Computed values

We ran M11-L on WMo₂IrO₈ [P2/m] and found that its mean density of states in a window of roughly ±0.4 eV centred on E_F is 0.446 states/eV per atom.
We ran HSE06 on ordered NbSn₁.₅Ge₀.₅ [Fdd2] and found that its mean density of states in a window of roughly ±0.4 eV centred on E_F is 0.410 states/eV per atom.